Q: What does rev-vdW-DF2 give for OH* on CO-precovered Rh(111), 6.0 CO nm⁻² (in-plane cell area 1.01 nm²) (remark: this method missed its lab check on clean surfaces)?
A: The reaction energy of formation from gaseous H<sub>2</sub>O and gaseous H<sub>2</sub> is -0.06 eV and the coverage-induced change in adsorption energy from the clean surface (positive if weaker) is -0.04 eV.

Task: estimate the rev-vdW-DF2 result for BHN(C(CH<sub>3</sub>)(NCH<sub>3</sub>))(CH<sub>3</sub>)* → Me-amd* + BH* on the Ru(0001) surface (Me-amd: N,N'-dimethylacetamidinate) (remark: this method missed its lab check).
Answer: forward activation barrier from the adsorbed reactant 1.11 eV

Q: What does PBEsol on r2SCAN geometries give for interstitial Co in amorphous SiO<sub>2</sub> (in the 0 charge state, mean over the most stable site of each cell) (remark: not checked against measurements; a learned potential made the glass; this method may prefer other sites)?
A: The solution energy with bulk cobalt as the reference state is 3.94 eV and the solution energy relative to an isolated Co atom is -1.88 eV.

Q: What does r2SCAN-D4//ωB97X-D3(BJ) give for the gas-phase ion-pair formation e⁻ + COCl2 → CCl2⁺ + O⁻ + e⁻ (remark: not checked against measurements)?
A: The thermochemical threshold at 0 K is 14.73 eV.

Task: estimate the RPBE result for a single Cu adatom on Co(0001) with Sn in a quarter of its top layer (remark: the added element's arrangement is assumed).
Answer: shortest distance to an Co atom at the most stable adsorption site 2.47 Å, h<sub>ad</sub> at the global-minimum site (zero at the clean surface's outermost atom) 1.09 Å, net Bader charge at the lowest-energy adsorption site -0.01 e and unsigned Hirshfeld spin moment of the adatom in its ground-state adsorption site 0.02 Bohr magnetons

Q: What does r2SCAN meta-GGA give for O at the Rh(111)/3C-SiC(111) coincidence interface with Si-terminated SiC (one solute atom per 0.75 nm², with SiC strained 0.7% and 0.7% to fit a 4:3 surface-cell match at 30° rotation) (remark: not checked against measurements; an idealized interface, with no sites tried inside the SiC)?
A: The minimum segregation energy over all sites, relative to an interstitial site in bulk Rh (negative if bound) is -1.93 eV.

Q: What does TASK give for O-vacancy defect near the interface of an amorphous Al<sub>2</sub>O<sub>3</sub> film on amorphous SiO<sub>2</sub> (at a depth of 5.2 Å in amorphous Al<sub>2</sub>O<sub>3</sub> from interface 1, 4-fold coordinated by Al) (remark: one site in one model; a metastable level in HSE06; a nearby site is lower; a lower state of another sort isn't counted; includes a wider rearrangement of the stack; not converged with the cell's size; a lower structure may be missing; the same calculation in HSE06 missed its lab check)?
A: The (+2/+1) charge transition level above the a-Al<sub>2</sub>O<sub>3</sub> VBM is 4.25 eV.

Q: What does DFT (PBEsol) give for the 4-formula-unit SrTiO<sub>3</sub> perovskite supercell with 1 La substituted for Sr and 1 Al for Ti (lowest-energy arrangement considered, (111) film with in-plane lattice parameters fixed to those of SrRuO<sub>3</sub>, SG P1) (remark: not checked against measurements; for one orientation of the dopants)?
A: The calculated band gap E<sub>g</sub> is 2.04 eV.

Q: What does r2SCAN+rVV10 give for the reaction [C2H5O]* + Ru(EtCp)2 → EtCp* + [C2H5O]Ru(EtCp) (Ru(EtCp)2 = bis(ethylcyclopentadienyl)ruthenium) at a full inhibitor layer of ethanol (bound by EtOH → C2H5O* + ½ H2; 6.7 per nm²), less one molecule per cell, on clean W(110) (A = 1.48 nm² per cell) (remark: not checked against measurements; an inhibitor lifts off the surface, over an unknown barrier; includes a rearrangement of the surface; the reference layer relaxed to a lower form; the top may be a constrained point on the way into the layer)?
A: The TS energy relative to separated reactants is 2.59 eV.

Q: What does transition-state theory on HSE06-D3(BJ)//r2SCAN+rVV10 give for the reaction [C11H19O2]* + Ru(EtCp)2 → EtCp* + [C11H19O2]Ru(EtCp) (Ru(EtCp)2 = bis(ethylcyclopentadienyl)ruthenium) at a full inhibitor layer of 2,2,6,6-tetramethyl-3,5-heptanedione (enol) (bound by Hthd + NH2* → C11H19O2* + NH3; 1.7 per nm²), less one molecule per cell, on amorphous Si<sub>3</sub>N<sub>4</sub> with 4.3 NH<sub>2</sub> and 4.3 NH per 100 Å² of surface (1.16 nm² surface unit cell, gas-phase pressure of 10 Pa) (remark: not checked against measurements; crowded by its periodic images; from a constrained structure, not a true saddle; its edge-sharing tetrahedra may be unusually reactive; one patch of a glass that a learned potential made; the reference layer relaxed to a lower form; the slab has a lower form; with estimated vibrations)?
A: The log10 of the rate constant from the adsorbed state in s⁻¹ at 250 °C is -61.0.

Task: estimate the ωB97M-V//ωB97X-D3(BJ) result for gas-phase SiH<sub>2</sub>Cl<sub>2</sub> activation by Ru(CH<sub>2</sub>CHCHCH<sub>2</sub>)(CO)<sub>2</sub> through oxidative addition to yield RuH(CH<sub>2</sub>CHCHCH<sub>2</sub>)(SiHCl<sub>2</sub>)(CO)<sub>2</sub>.
Answer: Eckart tunneling correction factor for the highest transition state at 100 °C 1.1, Eckart tunneling correction factor for the highest transition state at 200 °C 1.1, Eckart tunneling correction factor for the highest transition state at 300 °C 1 and Eckart tunneling correction factor for the highest transition state at 400 °C 1

Task: estimate the DD-PBE0 on HSE06 geometries result for substitutional C on the O site adjacent to substitutional C on the O site in beta-Ga<sub>2</sub>O<sub>3</sub> (charge -1, spin 1/2, on the O site with 3 Ga at a mean 1.87 Å and the O site with 3 Ga at a mean 1.87 Å, about C2h symmetry, nucleus: C with 1 C at 1.47 Å and 3 Ga at 1.99 Å, part of the defect and with the most spin, mean of 2 alike).
Answer: ¹³C isotropic hyperfine parameter a<sub>iso</sub> 13.4 MHz, b(¹³C) (where A∥ = a + 2b) 28.0 MHz and N↑ − N↓ in the atom's Voronoi cell 0.285 electrons

Q: What does harmonic transition-state theory on r2SCAN+rVV10//rev-vdW-DF2 give for CH<sub>3</sub>NC* -> CH<sub>2</sub>NC* + H* on RhSi(011) with the MnP structure, Si-terminated, in the b < a < c setting (remark: the same calculation in rev-vdW-DF2 missed its lab check on barriers)?
A: The log10 of the forward rate coefficient in s⁻¹ at 200 °C is 0.5, the log10 of the forward rate coefficient in s⁻¹ at 300 °C is 2.7, the log10 of the forward rate coefficient in s⁻¹ at 400 °C is 4.3 and the log10(k<sub>rev</sub>/s⁻¹) at 300 °C, per site at unit coverages is 2.4.

Task: estimate the r2SCAN + transition-state theory with a kT/h prefactor result for threefold-coordinated Si atom bonded to two N and one O, close to the Si<sub>4</sub>O<sub>5</sub>N<sub>2</sub>/Si(001) interface (4.1 Å into the amorphous Si4O5N2 from interface 1, total charge 0, reaction: Si-H + HF → Si-F + H2) (remark: one path at one site in one model; an end point may not be fully relaxed; more than one step, with one saddle converged; the products have a lower arrangement; not checked against measurements).
Answer: log10(k<sub>reverse</sub> [s⁻¹]) at 125 °C, incl. ZPE -11.8 and log10(k<sub>reverse</sub> [s⁻¹]) at 400 °C, incl. ZPE -1.5

Task: estimate the harmonic transition-state theory on r2SCAN+rVV10//rev-vdW-DF2 result for MoCl<sub>5</sub>* → MoCl<sub>4</sub>* + Cl* on Mo(110) precovered with 5.3 NH/nm² (in-plane cell area 1.12 nm²) (remark: the same calculation in rev-vdW-DF2 missed its lab check on clean surfaces' barriers; the layer rearranges into a higher form than its reference, and a lower one may exist; may be too fast, as any rise to the separated fragments isn't counted; further bonds break past the saddle).
Answer: log10 γ (reaction probability per gas-phase collision with the surface, no blocking by the layer, 300 °C) 0.0

Q: What does r2SCAN+rVV10 give for the ligand transfer F* + BCl3 → Cl* + BFCl2, which hands Cl to a top Al atom (originally bonded to 6 F; already with 1 Cl in place of as many F) on 6-fold site of α-AlF<sub>3</sub>(01-12) (surface area of 1.92 nm² per cell) (remark: the ligand ends on another atom)?
A: The Cl-Al distance in the product between the atoms that were meant to bond is 4.60 Å.